rigid-ion Morse (force field) run on CoNi3O4 [Cmmm], +3% uniaxial strain along [001], other dimensions held finished: energy relative to the unstrained cell = 8.065 meV/atom, uniaxial stress, positive in tension = 8.947 GPa
PET-MAD-S 1.6+D3(BJ) (machine-learned potential) run on barium tin titanium oxide Ba₃Sn₂TiO₉ [P4/mmm, #123], +1.6% biaxial strain in the (100) plane, other dimensions held finished: energy relative to the unstrained cell = 8.253 meV/atom, mean in-plane stress, positive in tension = 5.809 GPa
MACE-MPA-0 (machine-learned potential) run on ordered Ga₀.₈₇₅Al₀.₁₂₅P₀.₇₅Sb₀.₂₅ [Pm, #6], -2% biaxial strain in the (001) plane finished: energy relative to the unstrained cell = 6.870 meV/atom, mean in-plane stress, positive in tension = -2.412 GPa
PET-OMAD-S (machine-learned potential) run on Mo3P [I-42m], +0.5% biaxial strain in the (001) plane finished: energy relative to the unstrained cell = 0.847 meV/atom, mean in-plane stress, positive in tension = 1.894 GPa
LDA run on Al₃As₂Sb [I-4m2, #119], +2% biaxial strain in the (001) plane, other dimensions held finished: energy relative to the unstrained cell = 8.869 meV/atom, mean in-plane stress, positive in tension = 2.810 GPa
PET-OMAD-S (machine-learned potential) run on zinc-blende SiGe [F-43m], +2.4% biaxial strain in the (110) plane, other dimensions held finished: energy relative to the unstrained cell = 13.38 meV/atom, mean in-plane stress, positive in tension = 4.038 GPa
PET-MAD-S 1.6 (machine-learned potential) run on strontium titanium niobium oxide Sr₂TiNbO₆ [Fm-3m, #225], +1% uniaxial strain along [110] finished: energy relative to the unstrained cell = 0.970 meV/atom, uniaxial stress, positive in tension = 2.431 GPa
EAM (force field) run on intermetallic Mg₂AuAg [Fm-3m, #225], +3% biaxial strain in the (111) plane finished: energy relative to the unstrained cell = 18.22 meV/atom, mean in-plane stress, positive in tension = 4.718 GPa
LDA run on NaTaN2 [R-3m], +3% biaxial strain in the (0001) plane finished: energy relative to the unstrained cell = 31.27 meV/atom, mean in-plane stress, positive in tension = 13.88 GPa
MACE-MPA-0 (machine-learned potential) run on ZnBaOS [Cmcm, #63], -2% uniaxial strain along [100] finished: energy relative to the unstrained cell = 2.283 meV/atom, uniaxial stress, positive in tension = -1.789 GPa
SevenNet-0 (machine-learned potential) run on tin silicide SnSi₁₁ [C222, #21], +1.6% biaxial strain in the (001) plane, other dimensions held finished: energy relative to the unstrained cell = 4.831 meV/atom, mean in-plane stress, positive in tension = 2.826 GPa
EAM (force field) run on D022 Al₃Ti, -1.6% uniaxial strain along [110] (remark: doubtful: it relaxed to a cell whose proportions differ from the given one's by over 8%) finished: energy relative to the unstrained cell = 1.046 meV/atom, uniaxial stress, positive in tension = -1.274 GPa
PBE run on 413 MAX phase AlTi₄N₃, +2.4% uniaxial strain along [11-20], other dimensions held finished: energy relative to the unstrained cell = 7.433 meV/atom, uniaxial stress, positive in tension = 8.862 GPa
WC run on orthorhombic AlAgO₂, +2.4% biaxial strain in the (010) plane finished: energy relative to the unstrained cell = 5.707 meV/atom, mean in-plane stress, positive in tension = 3.036 GPa
r²SCAN+D4 run on ordered In₀.₅Ga₀.₅S₀.₂₅Se₀.₇₅ [P3m1, #156], -3% uniaxial strain along [11-20] (remark: doubtful: it includes the strain energy of another functional's geometry) finished: energy relative to the unstrained cell = 5.398 meV/atom
MACE-MPA-0 (machine-learned potential) run on SnSi₂Ge₃ [P3m1, #156], -1.5% uniaxial strain along [1-100], other dimensions held finished: energy relative to the unstrained cell = 2.000 meV/atom, uniaxial stress, positive in tension = -1.776 GPa
PET-MAD-S 1.6 (machine-learned potential) run on ordered Sn₀.₅Si₀.₅O₂ [Pc, #7], +2% uniaxial strain along [010] finished: energy relative to the unstrained cell = 0.468 meV/atom, uniaxial stress, positive in tension = 0.477 GPa
PBEsol run on ordered ScIn₀.₅Ga₀.₅O₃ [R3, #146], +3% uniaxial strain along [1-100], other dimensions held finished: energy relative to the unstrained cell = 9.428 meV/atom, uniaxial stress, positive in tension = 8.638 GPa
optB88-vdW run on ordered Hf₀.₅Ti₀.₅S₂ [P-3m1, #164], -1% biaxial strain in the (0001) plane finished: energy relative to the unstrained cell = 2.301 meV/atom, mean in-plane stress, positive in tension = -1.794 GPa
SevenNet-l3i5+D3(BJ) (machine-learned potential) run on 3R-WS₂, +2% biaxial strain in the (10-10) plane, other dimensions held finished: energy relative to the unstrained cell = 5.972 meV/atom, mean in-plane stress, positive in tension = 2.605 GPa
PET-OMAD-S (machine-learned potential) run on VNb₃C₃Si [P3m1, #156], -3% uniaxial strain along [1-100] finished: energy relative to the unstrained cell = 8.923 meV/atom, uniaxial stress, positive in tension = -8.238 GPa
PET-OMat-S (machine-learned potential) run on CoNi₂GeAl₂ [P4mm, #99], -2.4% uniaxial strain along [110] finished: energy relative to the unstrained cell = 3.297 meV/atom, uniaxial stress, positive in tension = -3.568 GPa
PBEsol run on scandium indium nitride Sc₂InN₃ [C2/m, #12], +4.5% shear strain between [010] and [100] finished: energy relative to the unstrained cell = 10.53 meV/atom, shear stress = 6.412 GPa
PBE run on monoclinic NaOH [P21/m], -3% uniaxial strain along [100] finished: energy relative to the unstrained cell = 2.609 meV/atom, uniaxial stress, positive in tension = -2.324 GPa